Computed values

PBEsol ΔSCF on r2SCAN geometries gives an Y dopant on an Al site paired with a Ti dopant on an Al site in wurtzite AlN in P63mc, hexagonal (charge +1, atom: Y with 5 N at 2.15 to 2.96 Å, part of the defect) (remark: such values missed their lab check, which had only other elements) an Y 3d XPS chemical shift vs. Y on the Al site (q = 0) of 0.62 eV.